Computed values

H* on I-precovered, Al/Co-terminated CoAl(110) (3.3 I/nm²), 0.91 nm² of surface per periodic cell / rev-vdW-DF2 / shortest interfacial H–Co bond, adsorbate H to surface Co: 1.70 Å